Hf2ZrV2Se10 (space group C2/m), isolated sheet, number of layers: 1 by BEEF-vdW => calculated band gap 0.00 eV
SrRhAs (space group P6_3/mmc), La at the Sr position (La(Sr)), 1 in every 8 substituted by r²SCAN => density of states within about 0.4 eV of the Fermi level 0.750 states/eV per atom
β-ZrSi (space group Cmcm) by N12 => density of states within about 0.4 eV of the Fermi level 0.342 states/eV per atom
Mg4IrZn (space group I4/m), Au at the Ir position (Au(Ir)), 1 in every 10 substituted by r²SCAN => density of states within about 0.4 eV of the Fermi level 0.393 states/eV per atom
Pd3NiGe4 (space group Pm), neutral Pd-site vacancy (V(Pd)) (site 2 of 3), 32-atom supercell, referenced to the pure elements by r²SCAN => formation energy 1.52 eV
Ti4Mo (001) (space group P2_1/m), 8.0 Å thick film by r²SCAN+SOC => calculated band gap 0.00 eV
MgZn4S4Se (space group Imm2) by HSE => calculated widest gap near the Fermi level 3.084 eV, calculated gap between filled and empty levels 3.084 eV
anatase TiO2 (101), 3.5 Å thick film by PBEsol+DMFT => largest lasting moment of a d shell in the paramagnet 0.000 μB, largest instantaneous moment of a d shell 1.191 μB
Hf3TiIn (space group Cmcm), Ta at the Hf position (Ta(Hf)) (site 2 of 3), dopant: Ta, 16.7% by PBEsol+DMFT => largest lasting moment of a d shell in the paramagnet 0.142 μB, largest instantaneous moment of a d shell 1.621 μB
PdAuBi6 (space group R-3) by HISS => density of states within about 0.2 eV of the Fermi level 0.453 states/eV per atom
MgTi2Mo, (110) thin film, around 9 Å in thickness, indices relative to the ordered structure's axes, outermost Mg exchanged for Ag by MGGAC => work function 4.35 eV
HfTiSi (space group P-62m) by r²SCAN => volume 17.1 Å³/atom
Sc5Pd4Al, (101) thin film, roughly 10 Å in thickness, a {510} face of the cubic parent, outermost palladium substituted with gold by GGA-PBEsol => mean distance to the nearest neighbour 2.752 Å, height between the outermost atoms 9.073 Å, distance from a replaced site to the nearest atom of the rest of the film 2.753 Å
Pb8S4Se3Te (space group P-1), neutral Se-on-S antisite (site 2 of 2), 32-atom cell, from the pure elements by r²SCAN => formation energy 0.03 eV
YAu4Zn3 (space group R-3m) by r²SCAN => density of states within about 0.2 eV of the Fermi level 0.367 states/eV per atom
RuB (space group P-6m2) by HSEsol => density of states within about 0.4 eV of the Fermi level 0.213 states/eV per atom
AgAlSiS4 (space group I-4) by revM06 => calculated widest gap near the Fermi level 5.683 eV, calculated gap between filled and empty levels 5.683 eV
BaCdP2O7 (space group P-1), neutral antisite P on the Cd sublattice (P(Cd)), 44-atom supercell, referenced to the pure elements by HSE => formation energy 3.16 eV
Cd5S2Se3 (100) (space group C2), 9.5 Å thick film by r²SCAN+rVV10 => electron affinity 4.66 eV
K2SiAs2 (space group Ibam) by r²SCAN => shear modulus (Hill average) 12.13 GPa, Young's modulus (Hill average) 31.09 GPa, Poisson's ratio (Hill average) 0.281, longitudinal speed of sound in a polycrystal 3.728 km/s, transverse speed of sound in a polycrystal 2.057 km/s, elastic Debye temperature 220.4 K
BiInS3 (space group Pnma) by r²SCAN+SOC => formation energy -0.56 eV/atom
CsCuC2 (space group P4_2/mmc), neutral C-site vacancy (V(C)), 32-atom supercell by r²SCAN => mean outward shift of the defect site's first shell of neighbours -0.597 Å, largest shift of a host atom 0.597 Å
Ba4B2N4O (space group Cmce), Ga at the B position (Ga(B)), 1 in every 8 substituted by r²SCAN => substitution energy 3.85 eV
AgPbI3 (space group Cmc2_1), isolated sheet, number of layers: 1 by rev-vdW-DF2 (remark: doubtful: the result may have an error that comes from the set-up or the analysis) => hole mass (harmonic mean over directions) 0.981 m_e